DFT results

Task: estimate the r²SCAN+rVV10 result for Zr2Te4O11Cl2 (space group P-1).
Answer: mean electron effective mass 1.80 m_e

Q: What does r²SCAN+U give for MnPtSnO6 (space group P42nm)?
A: The mean electron effective mass is 1.30 m_e.

Task: estimate the DFT-r2SCAN result for monoclinic Ag3 S4 U1 (space group P2/c).
Answer: mean electron effective mass 9.80 m_e

Task: estimate the r²SCAN+rVV10 result for tetragonal Cl1 Po1 Sm1 (space group P4/nmm).
Answer: mean electron effective mass 0.40 m_e

Task: estimate the HSE06+SOC result for L21 Ru2TiGe.
Answer: mean electron effective mass 0.53 m_e

Task: estimate the r²SCAN+rVV10 result for monoclinic Cl5 N1 Si2 (space group P21/c).
Answer: mean electron effective mass 0.67 m_e

Q: What does DFT-r2SCAN give for CaO (space group Cmcm)?
A: The mean electron effective mass is 0.57 m_e.
As measured, CaO (phase not stated) has an electron mass of 0.5 m_e (700 K, Hall mobility).

Task: estimate the r²SCAN+U+rVV10 result for monoclinic Ag1 Br5 Fe1 K1 (space group C2/c).
Answer: mean electron effective mass 14.00 m_e

Task: estimate the DFT-r2SCAN result for orthorhombic F6 In1 Mg1 Rb1 (space group Imma).
Answer: mean electron effective mass 0.65 m_e

Task: estimate the r²SCAN+rVV10 result for orthorhombic As1 Na1 Sr1 (space group Pnma).
Answer: mean electron effective mass 0.19 m_e

Q: What does DFT-r2SCAN give for rhombohedral Na1 O2 Tl1 (space group R-3m)?
A: The mean electron effective mass is 0.27 m_e.

Task: estimate the DFT-r2SCAN result for tetragonal Cs1 K2 O4 Re1 (space group I-4).
Answer: mean electron effective mass 4.10 m_e